At the r2SCAN on HSE06 geometries level, As on O's site in monoclinic HfO2 (P21/c) (charge +2, spin 1/2, on the O site with 3 Hf at a mean 2.08 Å, about C1 symmetry, nucleus: Hf with 6 O at 2.02 to 2.29 Å and 1 As at 2.83 Å, 2.83 Å from the atom with the most spin) (remark: this charge is never the stable one; the isotropic part lacks core polarization) shows a ¹⁷⁷Hf isotropic hyperfine parameter a_iso of 61.8 MHz and a ¹⁷⁷Hf anisotropic hyperfine parameter b (A∥ = a + 2b) of 9.30 MHz.